Simulation summary

compound	space group	system	theory	result
In₃VO₇	R3m	-	HSE06	ΔHf -1.91 eV per atom
WNi₈	I4/mmm	-2.4% axial strain in the [100] direction	PET-OMat-S (machine-learned potential)	average volume per atom 11.1 Å³ per atom